Crystal, Space group, System, Functional, Remark, Result, experiment
NiPtGe2, Pmn21, "(100) slab, film 3.6 angstroms in thickness", PBEsol, -, density of electronic states g(E) within roughly 0.2 eV on either side of the Fermi level 0.416 states/eV per atom, -
CaBGeP, -, "(100) film, ≈8-Å-thick layer, indices in the ordered crystal's lattice basis", LDA, -, density of electronic states g(E) within roughly 0.2 eV on either side of the Fermi level 0.268 states/eV per atom, -
Au2NiPd, P4/mmm, "(110) slab, film 4.1 angstroms in thickness", PBE, -, density of electronic states g(E) within roughly 0.2 eV on either side of the Fermi level 1.308 states/eV per atom; spin polarisation near the Fermi level -69.29 %; largest atomic spin magnetic moment 0.756 Bohr magnetons, -
GaIn2Te4, P3m1, "sheet, N = 2 layers", PBE+rVV10L, -, density of electronic states g(E) within roughly 0.2 eV on either side of the Fermi level 0.484 states/eV per atom, -
InAuMnZr, P4mm, "(110) slab, film 9.8 angstroms in thickness", PBE, -, density of electronic states g(E) within roughly 0.2 eV on either side of the Fermi level 0.750 states/eV per atom; spin polarisation near the Fermi level -32.49 %; largest atomic spin magnetic moment 3.557 Bohr magnetons, -
CoPd, R-3m, "(11-20) surface, 9.2 Å film", PBEsol, -, density of electronic states g(E) within roughly 0.2 eV on either side of the Fermi level 1.267 states/eV per atom; largest atomic spin magnetic moment 2.060 Bohr magnetons, -
NiCu3, Pm-3m, -, r2SCAN+rVV10, -, density of electronic states g(E) within roughly 0.2 eV on either side of the Fermi level 0.489 states/eV per atom, -
hcp Cu, P63/mmc, -, vdW-DF-cx, -, density of electronic states g(E) within roughly 0.2 eV on either side of the Fermi level 0.333 states/eV per atom; Fermi velocity averaged over the Fermi surface 9.632 10⁵ m/s, -
CdSnS2, P4/mmm, -, PBEsol, -, density of electronic states g(E) within roughly 0.2 eV on either side of the Fermi level 0.187 states/eV per atom, -
fluorite-type LuH2, -, "(110) slab, film 3.5 angstroms in thickness", PBE, -, density of electronic states g(E) within roughly 0.2 eV on either side of the Fermi level 0.276 states/eV per atom, -
Ru2Mg3, P4132, "(001) slab, film 7.0 angstroms in thickness", LDA, -, density of electronic states g(E) within roughly 0.2 eV on either side of the Fermi level 0.528 states/eV per atom, -
Mo, -, "(001) film, about 11 Å thick, with W for the outermost Mo", r2SCAN, -, density of electronic states g(E) within roughly 0.2 eV on either side of the Fermi level 0.900 states/eV per atom, -
rutile-type IrO2, -, -, PBE, -, density of electronic states g(E) within roughly 0.2 eV on either side of the Fermi level 0.500 states/eV per atom, -
NbHfCN, R3m, "(11-20) slab, film 4.8 angstroms in thickness", PBE, -, density of electronic states g(E) within roughly 0.2 eV on either side of the Fermi level 0.420 states/eV per atom, -
Ta2TiC3, I4/mmm, "(110) surface, 8.8 Å film", PBEsol, -, density of electronic states g(E) within roughly 0.2 eV on either side of the Fermi level 0.236 states/eV per atom, -
BiLi3, -, "(0001) film, thickness of about 8 Å, with substitution of the outermost Li by K", PBEsol+D3(BJ), -, density of electronic states g(E) within roughly 0.2 eV on either side of the Fermi level 0.206 states/eV per atom, -
NiAs-type SnIr, -, "(10-10) slab, film 3.5 angstroms in thickness", PBE, -, density of electronic states g(E) within roughly 0.2 eV on either side of the Fermi level 1.052 states/eV per atom, -
W2MoSi6, C2/m, "(001) surface, 8.9 Å film", PBE, -, density of electronic states g(E) within roughly 0.2 eV on either side of the Fermi level 0.490 states/eV per atom, -
Au, Fm-3m, "(001) slab, film 12.2 angstroms in thickness", PBE, -, density of electronic states g(E) within roughly 0.2 eV on either side of the Fermi level 0.274 states/eV per atom, -
dhcp Pd, -, "(0001) slab, film 11.3 angstroms in thickness", PBEsol, -, density of electronic states g(E) within roughly 0.2 eV on either side of the Fermi level 2.243 states/eV per atom, -
rock-salt ScSe, -, -, PBE, -, density of electronic states g(E) within roughly 0.2 eV on either side of the Fermi level 0.633 states/eV per atom; Fermi velocity averaged over the Fermi surface 6.331 10⁵ m/s, -
TiWHf2C4, C2/m, "(010) slab, film 6.4 angstroms in thickness", PBE, -, density of electronic states g(E) within roughly 0.2 eV on either side of the Fermi level 0.411 states/eV per atom, -
MnLaSi2, Cmcm, -, PBEsol, -, density of electronic states g(E) within roughly 0.2 eV on either side of the Fermi level 0.444 states/eV per atom; spin polarisation near the Fermi level -20.53 %; largest atomic spin magnetic moment 1.760 Bohr magnetons, "ordered moment = 2.07 μB (TbFeSi2 type, for Mn, neutron diffraction)"
Cr2Nb2CN, P4mm, "(110) slab, film 6.4 angstroms in thickness", PBE, doubtful, density of electronic states g(E) within roughly 0.2 eV on either side of the Fermi level 0.601 states/eV per atom, -